Calculated properties

HfO2/Si(001) interface, Si dangling bond (backed by three Si) (charge 0; spin moment 1 μB; 0.7 Å into the Si from the interface; nearest its centre are Si at 0.0 Å, Si at 2.3 Å and Si at 2.3 Å) in a stack; PBEsol on HSE06 geometries (remark: atoms' shifts narrowly missed their lab check; one small model of the interface); initial-state Si 2p binding-energy shift caused by the defect (one atom 3.5 Å from the defect's centre): 0.02 eV; initial-state Hf 4f binding-energy shift caused by the defect (one atom 3.7 Å from the defect's centre): -0.01 eV; initial-state Si 2p binding-energy shift caused by the defect (one atom 3.8 Å from the defect's centre): 0.02 eV; initial-state Si 2p binding-energy shift caused by the defect (one atom 3.9 Å from the defect's centre): 0.00 eV; initial-state Si 2p binding-energy shift caused by the defect (mean over 4 atoms 4.0 Å from the defect's centre): 0.01 eV; initial-state O 1s binding-energy shift caused by the defect (one atom 4.0 Å from the defect's centre): 0.00 eV